First-principles data

PBEsol gives Sc- and H-doped o-ZrO2 (Pca2₁), Sc on 3.12% of cation sites and H on 1.56% of anion sites (stress-free, one quasi-random Zr31ScO63H cell, uniform polarization reversal through the tetragonal structure) (remark: the same calculation in r2SCAN+rVV10 missed its lab check; real films switch at far lower fields) an Ec,int from the path's maximum slope, forward direction of 10.5 MV/cm and a theoretical intrinsic coercivity from the steepest slope of the polarization-reversal path, backward of 10.0 MV/cm. r2SCAN+rVV10 predicts that Zn and Ti co-doped wurtzite AlN (16.7% and 16.7% of cation sites, respectively) ((0001) film at +2% biaxial strain, one quasi-random Al32Zn8Ti8N48 cell, uniform polarization reversal through the layered hexagonal structure) (remark: this method missed its lab check; real films switch at far lower fields) has an Ec,int from the path's maximum slope, forward direction of 20.0 MV/cm and a theoretical intrinsic coercivity from the steepest slope of the polarization-reversal path, backward of 19.3 MV/cm.